{"formula": "MgZn3O4", "sg": "No. 121", "case": "+2.4% equibiaxial strain in (001)", "xc": "rigid-ion Morse (force field)", "volume [Å³/atom]": 12}
{"formula": "In3Al3N5P", "sg": "P3m1", "case": "+1.6% biaxial strain in the (0001) plane", "xc": "PET-OMAD-S (machine-learned potential)", "volume [Å³/atom]": 14}
{"formula": "Yb", "sg": "No. 229", "xc": "DFT (PBE)", "remark": "doubtful", "density of states within about 0.2 eV of the Fermi level [states/eV per atom]": 2.058, "mean Fermi velocity [10⁵ m/s]": 1.261}
{"formula": "Sc2V2GeSi", "sg": "No. 99", "case": "under uniaxial strain of +1% in the [100] direction", "xc": "DFT (PBEsol)", "density of states within about 0.2 eV of the Fermi level [states/eV per atom]": 0.976, "spin polarisation near the Fermi level [%]": 2.18, "largest spin moment on one atom [μB]": 0.165}
{"formula": "ZrTi4Nb3N8", "sg": "No. 160", "case": "under uniaxial strain of +1% in the [0001] direction", "xc": "r2SCAN meta-GGA", "volume [Å³/atom]": 10}
{"formula": "CaMn2O3", "sg": "No. 11", "xc": "PBE+U", "energy of formation [eV/atom]": -2.3}
{"formula": "MgZn2Te3", "sg": "No. 44", "case": "+2% equibiaxial strain in (001)", "xc": "r2SCAN meta-GGA", "calculated band gap [eV]": 2.0}
{"formula": "Fe4Co3Pt", "sg": "No. 123", "xc": "MACE-MPA-0 (machine-learned potential)", "elastic constant C44 [GPa]": 123.9}